Computed values

crystal  space group  method  result
USc2YO6  Pmc2_1  DFT (r2SCAN)  formation energy from the elements -3.68 eV atom⁻¹
Sc2MnLuNaF12  P3  DFT (r2SCAN)  calculated band gap Eg 4.47 eV
PtLaSb  P6_3mc  DFT (PBE)  ρ_calc 9.04 g/cc; cohesive energy (E_coh) 5.24 eV atom⁻¹; N(EF) 0.40 per eV per atom
ZnAgTi2  I4/mmm  DFT (r2SCAN)  total magnetic moment per atom 0.00 Bohr magnetons per atom
KIrP2O8  C2/m  DFT (r2SCAN)  formation energy from the elements -1.89 eV atom⁻¹
Cu3Y3O8  Cm  DFT (r2SCAN)  formation energy from the elements -2.36 eV atom⁻¹
Hf2N2Te  P-3m1  DFT (r2SCAN)  ρ_calc 10.41 g/cc; cohesive energy (E_coh) 6.54 eV atom⁻¹; N(EF) 0.10 per eV per atom
AlTlCs2H6  Fm-3m  G₀W₀@r2SCAN  calculated smallest vertical QP gap minus fundamental QP gap (G₀W₀ without e–h interaction) 0.89 eV